compound & space group & theory & result & experiment \\
\hline
LiN$_{3}$ & #166 & DD-r2SCANH & calculated energy gap 6.9 eV & - \\
AgNaTe & #62 & r2SCAN+rVV10 & cell volume per atom 25 Å³ per atom & - \\
Cu$_{2}$Pt$_{3}$K & #191 & r²SCAN & net magnetization 0.0 Bohr magnetons per atom & - \\
TlRb$_{2}$SbI$_{6}$ & #146 & r²SCAN & net magnetization 0.0 Bohr magnetons per atom & - \\
arsenopyrite-type FeAsTe & - & r²SCAN & crystal density 7.94 g/cm3; energy relative to competing phases 112 meV per atom; E$_{coh}$ 3.27 eV/atom & density = 7.98 g/cm³ (arsenopyrite type, 298 K, X-ray density) \\
Mg5B14 & P6/mmm & PBE & ΔE$_{f}$ -0.1 eV/atom & - \\
Fe$_{3}$ZnO$_{6}$ & #148 & r2SCAN+U & net magnetization 0.4 Bohr magnetons per atom & - \\
LuGaWO6 & P312 & HSE06 & calculated energy gap 4.4 eV & - \\
Zn$_{2}$Lu$_{3}$P$_{3}$S$_{2}$ & #160 & r2SCAN+rVV10 & crystal density 6.60 g/cm3; energy relative to competing phases 5 meV per atom; E$_{coh}$ 4.87 eV/atom & - \\
OsBaK$_{2}$O$_{6}$ & #7 & PBE & ΔE$_{f}$ -1.7 eV/atom & - \\
Be$_{4}$CuCo & #216 & r²SCAN & modulus of elasticity in shear 123 GPa; modulus of elasticity 288 GPa & - \\
PtRb$_{2}$Cl$_{6}$ & #225 & HSE06 & calculated energy gap 3.2 eV & - \\
Fe$_{2}$SeS$_{3}$ & #148 & r²SCAN & ΔE$_{f}$ -0.4 eV/atom & - \\
GdCuGa3 & I4mm & r2SCAN+rVV10 & ΔE$_{f}$ -0.6 eV/atom & - \\
Mg2BeP2 & I41/acd & r²SCAN & calculated energy gap 1.4 eV & - \\
YCs$_{3}$F$_{6}$ & #167 & HSE06 & calculated direct band gap 8.19 eV & - \\
Cs2NaInF6 & Fm-3m & HSE06 & ΔE$_{f}$ -2.9 eV/atom & - \\
Nb5AuBeGa & Fmmm & r²SCAN & cell volume per atom 16 Å³ per atom & - \\
LiB$_{6}$C & #38 & PBE & energy relative to competing phases -40 meV per atom & - \\
SnGaPd$_{4}$Ba$_{2}$ & #10 & r2SCAN+rVV10 & cell volume per atom 24 Å³ per atom & - \\
Sr3TiVO7 & I4mm & r2SCAN+U & maximum local magnetic moment 0.76 μ_B; saturation magnetization 0.00 T; energy gain of the FM state over the most stable alternative spin configuration -63 meV per magnetic atom & - \\
Lu$_{3}$O$_{6}$B & #62 & r²SCAN & ΔE$_{f}$ -3.5 eV/atom & - \\
IrRhRbF$_{6}$ & #47 & r²SCAN & crystal density 5.48 g/cm3; energy relative to competing phases 268 meV per atom; E$_{coh}$ 3.82 eV/atom & - \\
chalcopyrite InCuTe$_{2}$ & - & r2SCAN+rVV10 & ΔE$_{f}$ -0.3 eV/atom & formation enthalpy = -107.1 kJ/mol, or -0.2775 eV/atom \\